Zr2Nb2AlGa (I4mm)
functional: DFT (PBEsol)
DOS near EF (about ±0.4 eV): 0.850 states/eV per atom
ΔE vs. P4/nmm order: 1.822 meV/atom

Zn3SSeTe (Imm2), +3% uniaxial strain along [010]
functional: HSE06@PBE
calculated smallest valence-to-conduction band gap at the same k-point: 1.890 eV

SrHSeBr (P63mc)
functional: AM05
B0: 19 GPa

Sr2PtPdPb4 (Amm2, No. 38)
functional: DFT (r2SCAN)
V/N: 26.9 Å³/atom

Si6H18F2N2Pd (C2/m, No. 12)
functional: rVV10
V/N: 11.6 Å³/atom

C18H18Br2N2O2 (P-1, No. 2), at a pressure of 2 GPa
functional: rVV10
lowest ω_opt(Γ) (< 0 if imaginary): 53.27 cm-1

LuNbO4 (I41/a), on the lattice of LuBiO4
functional: optB86b-vdW
calculated electronic band gap: 3.81 eV

Mn5Pd (Amm2, No. 38)
functional: WC
DOS near EF (about ±0.2 eV): 1.263 states/eV per atom

CuNiO2 (C2/m), spins parallel
functional: SOGGA
V/N: 9.2 Å³/atom

Cd2Zr3O8 (C2/m, No. 12), +1.5% biaxial strain parallel to (010)
functional: DFT (r2SCAN)
remark: doubtful
hole effective mass (harmonic mean over directions): 1.708 m_0

Hf2PdNi3Al2 (P3m1), -0.5% uniaxial strain along [11-20]
functional: DFT (r2SCAN)
DOS near EF (about ±0.2 eV): 0.562 states/eV per atom
energy relative to the unstrained structure: 0.214 meV/atom
longitudinal stress in uniaxial tension (+) or compression (−): -0.901 GPa

Gd4GeAsSe2 (P2/m)
functional: DFT (PBEsol)
net magnetization: 3.48 μB per atom

Y2AgZn4Ga3 (P-4m2)
functional: PBEsol+SOC
DOS near EF (about ±0.2 eV): 0.352 states/eV per atom

LaCdGeI (R-3m)
functional: HSE06+D3(BJ)
calculated smallest valence-to-conduction band gap at the same k-point: 1.497 eV

W3FeS4 (P-1, No. 2)
functional: r²SCAN+rVV10
net magnetization: 0.50 μB per atom

Cu2Co3PtAl2 (Pmmm)
functional: HISS
net magnetization: 0.66 μB per atom

Al5As3Se3 (Pmm2, No. 25), at a pressure of 1 GPa
functional: SCAN+rVV10
remark: doubtful
effective mass of electrons: 0.33 m_0

CuNi2IO6 (R3)
functional: DFT (r2SCAN)
net magnetization: 0.41 μB per atom

TaNb3Fe8 (R3m, No. 160), in the ferromagnetic phase
functional: DFT (r2SCAN)
net magnetization: 1.46 μB per atom

Sr2BiNbO6 (C2/m)
functional: DFT (PBEsol)
V/N: 14.6 Å³/atom

CaAs2O4 (I4/mmm, No. 139)
functional: DFT (PBEsol)
hole effective mass (harmonic mean over directions): 0.461 m_0

Ag9Cu3Sn4 (Pm, No. 6), -1.5% biaxial strain parallel to (010)
functional: DFT (PBEsol)
V/N: 16.9 Å³/atom

Ga3AlN4 (Cm, No. 8)
functional: LAK
V/N: 11.4 Å³/atom

La2SbTe (Imma)
functional: DFT (r2SCAN)
DOS near EF (about ±0.4 eV): 0.451 states/eV per atom

Cu2ZnVS4 (I-42m, No. 121)
functional: DFT (r2SCAN)
V/N: 18.4 Å³/atom

GaBN2 (Aem2, No. 39), at a pressure of 1 GPa
functional: r²SCAN+rVV10
lattice parameter a: 5.813 Å
cell parameter along the b axis: 5.987 Å
length of lattice vector c: 4.784 Å
density: 4.331 g/cm³
average nearest-neighbor distance: 1.551 Å
minimum first-shell distance around B: 1.454 Å

Ba2PdS (Imma, No. 74)
functional: DFT (r2SCAN)
E_f: -1.42 eV per atom

W4Cr9 (R-3m)
functional: DFT (PBEsol)
remark: without LO-TO splitting
maximum zone-center phonon frequency (no LO-TO splitting): 428 cm-1

Mg2Pd5Ag3Au2 (Cm, No. 8), at a pressure of 7.5 GPa
functional: LAK
calculated electronic band gap: 0.00 eV

LuCuHgAs2 (P3m1, No. 156)
functional: DFT (PBEsol)
lowest ω_opt(Γ) (< 0 if imaginary): 45.96 cm-1

VNiPd (Pmmn, No. 59)
functional: PET-OMat-S (machine-learned potential)
B0: 191 GPa

bismuth dioxide (P4_2/mnm, No. 136), Imma input geometry
functional: hybrid DFT (HSE06)
DOS near EF (about ±0.4 eV): 0.266 states/eV per atom